Crystal  System  Theory  Mean Ca-O bond length [Å]  Mean Ca-C bond length [Å]  Smallest intermolecular H–H separation [Å]  Shortest non-bonded C...H distance between molecules [Å]  Smallest intermolecular C–C separation [Å]
solid Ca(C14H23)2(thf) (C14H23 has SMILES CC(C)c1cc(C(C)C)c(C(C)C)[cH-]1)  molecular crystal, space group C2/c, 2 formula units per primitive cell, hypothetical packing copied from the Sr analogue  rev-vdW-DF2  2.444  2.697  2.08  2.91  3.68